Computed values

crystal; space group; functional; result
GaTa3N6; P4/nmm; r²SCAN; ΔHf -0.94 eV atom⁻¹
NiRh2O4; I41md; r2SCAN+U; "shear modulus G 51 GPa; Young modulus 140 GPa"
Ag2MnSnTe4; I-42m; r2SCAN+rVV10; bulk modulus B0 44 GPa
CuCF6; C2/m; r2SCAN+rVV10; "max. atomic moment 0.75 μB; magnetization 0.00 T; energy advantage of parallel spin alignment over the best alternative arrangement -2 meV per magnetic atom"